Simulation summary

(101) surface of α-cristobalite SiO2 with 4.9 Q³ silanols/nm², band of the antisymmetric Ru-C stretch of C bonded to O and Ru (mixed with the torsion of OH bonded to Si; one mode per cell) at the reacting site after the step Ru(chd)(CO)3 → Ru(chd)(CO)2* + CO (chd = 1,3-cyclohexadiene), 1.6 nm² cell by rev-vdW-DF2 (remark: the product may have lower forms) -> mean bond distance of the stretching bonds 1.871 Å